Computed values

Crystal & System & Method & Remark & Surface stress perpendicular to the 7.29 Å cell edge (tensile positive) [N/m] & Absolute off-diagonal component of the surface stress tensor, with one axis along the 7.29 Å cell edge [N/m] \\
\hline
freestanding (211)-oriented antipolar Pbca Hf$_{0.5}$Zr$_{0.5}$O$_{2}$ thin film with a thickness of 5 cation layers & indexed on a 10.0 × 5.2 × 5.1 Å cell, Hf and Zr in alternate planes, with 4 H2O taken up on each face per 90 Å² cell & r²SCAN+rVV10 & not checked against measurements & 2.98 & 0.36 \\